clean RuAl(110), surface Ru atom (bonded to H, 6 Al and 4 Ru; level with the adsorbate-free surface's top heavy atom; one of 2 alike) beside intact adsorbed Al(NMe2)3, adsorbed at a surface density of 1.00 × 10¹⁴ per cm² | r²SCAN ΔSCF on r²SCAN+rVV10 geometries (remark: its lab check passed, but had no case like this) | EB(Ru 3d5/2) − EB(substrate Ru 3d5/2) -0.07 eV | Ru 3d5/2 CLS in the initial-state approximation, relative to the substrate peak 0.03 eV | Ru 3d5/2 XPS shift due to final-state effects, measured from the substrate's own peak -0.10 eV